DFT results

Within RPBE//rev-vdW-DF2, the elementary step AlBr2I* → AlBr2* + I* on the Al-terminated (110) surface of γ-TiAl (remark: the saddle is mainly another motion than the bond's breaking) is found to have a forward barrier Ea,fwd, referenced to the adsorbed reactant of 0.06 eV and a saddle-point energy with respect to the gaseous reactant of -1.22 eV.
Within r²SCAN, NbN (space group Fm-3m, cubic) (tensile loading in the [100] direction, uniaxial stress state) (remark: this method missed its lab check; in r2SCAN the structure is unstable, or nearly so, even before it's strained; earlier instabilities weren't tested) is found to have a tensile σ_ideal (first true-stress peak) of 30.3 GPa and an ideal strength to Young's modulus ratio of 0.047.
Within scalar-relativistic CCSD(T), an isolated system of one neutral aluminum atom and one neutral lead atom (lowest-energy state found, zero impact parameter, as a function of c.m. collision energy) (remark: not checked against measurements) is found to have a r_min at 300 eV of 0.828 Å.
the vapor-phase ligand metathesis of MoO2Br2 with SiH(CH3)3 giving MoH(O)2Br and SiBr(CH3)3 was studied in r2SCAN-D4//ωB97X-D3(BJ) (remark: not checked against measurements), where its Δ‡H at 298 K (singlet PES, referenced to separated reactants) equals 79.2 kJ/mol.